Computed values

formula & space group & method & electronic band gap at the r2SCAN+SOC level [eV] \\
\hline
SrZnTi$_2$O$_6$ & C2/c & r2SCAN + SOC & 3.75 \\
Ca$_3$(PO$_4$)$_2$ & P2$_1$/c & r2SCAN + SOC & 5.24 \\
C$_2$H$_9$ClFeN$_3$O$_3$S & P$\bar{1}$ & r2SCAN + SOC & 1.82 \\
K$_2$YbI$_4$ & I4/mmm & r2SCAN + SOC & 0.46 \\
CsTl$_3$Se$_2$ & C2/m & r2SCAN + SOC & 0.84 \\
Be$_3$(AsO$_4$)$_2$·2H$_2$O & C2/c & r2SCAN + SOC & 5.17 \\
YInTe2 & R3m & r2SCAN + SOC & 0.00 \\
Ba$_5$Al$_2$S$_8$ & Cmce & r2SCAN + SOC & 3.08 \\